Crystal	Functional	Remark	298 K dissociation enthalpy [kJ/mol]	ΔG_r at 298 K and 1 bar [kJ/mol]	ΔG_r at 500 K and 1 bar [kJ/mol]	ΔG_r at 700 K and 1 bar [kJ/mol]
gas-phase reaction [Pb(OH)2]2 → 2 Pb(OH)2	ωB97M-V//PBE0-D3(BJ)	not checked against measurements	168.7	115	77	40